According to r²SCAN+rVV10, CsZnAs [C2/m] has a theoretical Kane energy parameter of the lowest vertical band-to-band transition of 0.00 eV.
At the r²SCAN level, Al2 Bi2 O7 Sr1 [C2/m, monoclinic] shows an enthalpy of formation of -2.4 eV/atom.
At the r²SCAN level, Fe1 Li1 Si1 [Pmmn, orthorhombic] (NM calculation) shows a density ρ of 3.99 g/cm3, a cohesive energy of 3.65 eV/atom and a total DOS at the Fermi energy of 0.699 per eV per atom.
At the r²SCAN level, C2 Cr1 Sc1 [Pmmn, orthorhombic] (remark: the magnetic order is undecided) shows a magnetic moment per atom of 0.3 μB/atom.
At the r²SCAN+rVV10, averaged at 300 K level, defect chalcopyrite HgGa<sub>2</sub>S<sub>4</sub> shows an average effective mass of holes of 1.09 m₀.
According to r²SCAN+rVV10, CeNF [P4/nmm] has a magnetic moment per atom of 0.0 μB/atom.
According to r²SCAN+rVV10, As1 O1 Rh1 [Pca2<sub>1</sub>, orthorhombic] has an electric field gradient V<sub>zz</sub> at the As site of 24.76 10²¹ V/m², an arsenic quadrupole asymmetry parameter of 0.15, a ⁷⁵As NQR frequency of 93.45 MHz and a ⁷⁵As quadrupole coupling constant of 186.21 MHz.
At the r²SCAN, on the structure from r²SCAN+rVV10 level, Se5 Sn3 Tl4 [P1, triclinic] shows an optical relative permittivity at the r²SCAN level of 11.95.